Simulation summary

| Formula | System | Functional | Remark | Initial-state Ga 1s core-level binding energy shift relative to the Ga average in the defect-free film [eV] | Initial-state gallium 1s core-electron binding energy minus that of the same atom without the defect [eV] |
|---|---|---|---|---|---|
| non-crystalline In-Ga oxide of metal composition In:Ga = 1:5 | Ga atom (bonded to 5 O; 2.59 Å from the defect) at interstitial H (charge +1; as a hydroxyl; nearest metals Ga at 2.5 Å, In at 2.6 Å, Ga at 2.6 Å, In at 2.6 Å and Ga at 2.7 Å) | DFT (r2SCAN) | not checked against measurements; a learned potential made the glass; without the cell's charged background, about 0.2 eV higher per unit of positive charge; with the core hole its sign may differ | 0.43 | 0.17 |